## LaSbAs [C2/m]
r2SCAN+rVV10 results
volumetric mass density: 6.74 g/cc
E_hull (compound itself excluded from the hull): 41 meV/atom
E_coh: 4.54 eV atom⁻¹
density of states at the Fermi level: 0.14 per eV per atom

## Ca3Ni2Cu2Si4 [Immm]
r2SCAN results
incompressibility: 89 GPa

## V2(BO3)(CO3) [R32]
PBE results
formation energy: -1.92 eV atom⁻¹

## Li₇AsTe₂ [Cmcm, no. 63]
HSE06 results
theoretical VBM–CBM gap: 2.33 eV